DFT results

| Crystal | Space group | Method | Remark | Highest-frequency Γ mode without LO–TO splitting [cm^-1] |
|---|---|---|---|---|
| Au₄PdIn | C2/m | PBEsol | without LO-TO splitting | 166 |
| CaMg₃Se₄ | Cm | r2SCAN | without LO-TO splitting | 303 |